First-principles data

crystal; system; theory; remark; result
CCO* dissociation into CO* and C* on Pt(111); -; rev-vdW-DF2; not checked against measurements; reaction energy at infinite separation of the adsorbed species -0.63 eV
Si(100)-(2×1):H with one H on each dimer atom; "etch step (*Ge)(*Si)(*SiH)SiH + H(g) → (*Ge)(*Si)SiH2 + *SiH• (H• breaking the Si-Si dimer bond; Ge in place of one of the site's Si neighbours), surface unit cell of 1.18 nm²"; HSE06-D3(BJ)//r2SCAN+rVV10; not checked against measurements; reaction energy relative to the separated reactants -1.24 eV
bare Cu(111) surface; "reaction RuO4 → RuO3* + O* at a full inhibitor layer of butanethiol (bound by BuSH → C4H9S* + ½ H2; 6.1 per nm²), 1.48 nm² surface unit cell"; r2SCAN+rVV10; "not checked against measurements; includes a rearrangement of the surface; the inhibitors move aside, over an unknown barrier"; reaction energy from the separated reactants to the adsorbed products -2.01 eV
the reaction CNC(CH3)NCHO* → CHNC(CH3)NC* + O* on Ir(111); -; optB88-vdW//rev-vdW-DF2; not checked against measurements; reaction energy at infinite separation of the adsorbed species 0.23 eV
decomposition of adsorbed Mo(CH2CHCHCH2)2 to adsorbed Mo(CH2CHCHCH2) and adsorbed CH2CHCHCH2 on the Mo(110) surface; -; RPBE//rev-vdW-DF2; this method puts whole depositions too far uphill; reaction energy at infinite separation of the adsorbed species -0.18 eV
clean TiN(100) surface; reaction pyrrole → C4H4N* + H* (by C-H scission, on the surface's metal atoms), 1.16 nm² surface unit cell; optB88-vdW//r2SCAN+rVV10; not checked against measurements; reaction energy from the separated reactants to the adsorbed products 0.05 eV
clean Si(001)-2×1; "reaction AsH3(g) → AsH2* + H* (dissociative adsorption; AsH2 goes to the Si atom and H to the Sb atom) at the two atoms of one dimer (bare Si and bare Sb), 2.36 nm² cell"; rev-vdW-DF2//r2SCAN+rVV10; not checked against measurements; "reaction energy from separated reactants to product -0.67 eV; product energy referenced to the separated reactants, at the energetically preferred site found -0.86 eV"
*CHNH → *HCN + *H over Co(0001); -; optB88-vdW//rev-vdW-DF2; not checked against measurements; reaction energy at infinite separation of the adsorbed species -0.33 eV
elementary step SiFN(CH3)2* + * → N(CH3)2* + SiF* on Si-terminated NbSi2(10-12); -; RPBE//rev-vdW-DF2; not checked against measurements; reaction energy at infinite separation of the adsorbed species -0.39 eV
amorphous HfO2 surface bearing 6.7 OH groups per nm²; "reaction [C5H7O2]* + HfCp(NMe2)3 → NMe2* + [C5H7O2]Hf(C5H5)(NMe2)2* (HfCp(NMe2)3 = (cyclopentadienyl)tris(dimethylamido)hafnium) at a full inhibitor layer of acetylacetone (enol) (bound by Hacac + OH* → C5H7O2* + H2O; 3.3 per nm²), less one molecule per cell,, 1.19 nm² surface unit cell"; rev-vdW-DF2//r2SCAN+rVV10; "not checked against measurements; one patch of a glass that a learned potential made; other bonds change too"; reaction energy from the separated reactants to the adsorbed products 0.14 eV
AlN(0001), with NH2 on three in four of the top Al atoms and NH3 on the rest, carrying the product of N-H* + RuO4 → N-RuO3(OH)*; reaction RuO3(OH)* + H2 → RuHO2(OH)2*, 1.00 nm² surface unit cell; r2SCAN+rVV10; "not checked against measurements; other bonds change too; the polar slab has an unscreened field; the reference surface relaxed to a lower form; the surface rearranged as it relaxed"; reaction energy from the separated reactants to the adsorbed products 0.50 eV
amorphous Si3N4, surface groups: 4.3 NH2/nm² + 4.3 NH/nm²; "reaction N-H* + Ru(tmm)(CO)3 → N-Ru(CO)3(tmm·H)* (Ru(tmm)(CO)3 = tricarbonyl(trimethylenemethane)ruthenium) at a full inhibitor layer of HCOOH (bound by HCOOH + NH2* → CHO2* + NH3; 4.3 per nm²), 1.16 nm² surface unit cell"; r2SCAN+rVV10; "not checked against measurements; its edge-sharing tetrahedra may be unusually reactive; one patch of a glass that a learned potential made; the slab has a lower form"; reaction energy from the separated reactants to the adsorbed products -0.12 eV